aqueous cleavage of the Si-Si bond of Si(OH)-Si at a corner of a ten-atom cage cut from silicon and capped with H, as on a (111) face (a cluster model of silicon) by HF, 3 extra explicit H2O, [etchant] = 1 M, associative pathway
functional: r2SCAN-D4/SMD//B3LYP-D4
remark: this method missed its lab check; in ωB97M-V/SMD it lies below a neighboring minimum, so is no barrier from that side
Gibbs energy of the first transition state relative to the separated reactants (Si-F forms and 2 H transfers, 25 °C): 54.1 kJ/mol